DFT results

Formula; System; Theory; Remark; Quadrupole coupling C_Q of ¹⁷O [MHz]
a-InGaZnO4 (low density, 5.53 g/cc); "O atom (bonded to 2 In and 1 Zn; 3.23 Å from the defect) at an O vacancy holding one H (charge +1; as H on metal; the missing O was bonded to 3 In and 1 Ga; nearest metals Ga at 1.9 Å, In at 2.5 Å, In at 2.5 Å, In at 2.6 Å and Ga at 3.3 Å)"; HSE06 on r2SCAN geometries; "such values missed their lab check; a learned potential made the glass"; 5.08